First-principles data

DFT (PBEsol) run on SnNi in P6/mmm, no. 191, (10-11) slab, t_film = 8.3 Å finished: surface energy = 1.33 J/m²
DFT (r2SCAN) run on Sn4InCu3Sr2 in P-4m2, no. 115 finished: electronic density of states near the Fermi level (within about 0.4 eV) = 0.315 states/eV per atom
DFT (r2SCAN) run on ordered SnS0.5SeTe0.5 in Imm2, no. 44, (1 1 0) slab, t_film = 5.4 Å finished: ionisation energy = 4.76 eV
mBEEF run on SnZrO4 in I41/a, no. 88 finished: heat of formation = -2.71 eV per atom